Simulation summary

Q: What does PBEsol give for MgFe2O3 in Immm, no. 71 (on the lattice of MgCu2O3)?
A: The density of states within about 0.4 eV of the Fermi level is 0.494 states/eV per atom, the spin polarisation near the Fermi level is -79.06 % and the largest spin moment on one atom is 3.564 μB.

Task: estimate the PBEsol result for RuTiTaO6 in P42nm (-1.5% biaxial strain in the (001) plane, other dimensions held).
Answer: density of states within about 0.4 eV of the Fermi level 0.340 states/eV per atom, spin polarisation near the Fermi level -44.07 %, largest spin moment on one atom 0.728 μB, energy relative to the unstrained cell 9.350 meV/atom and mean in-plane stress, positive in tension -8.959 GPa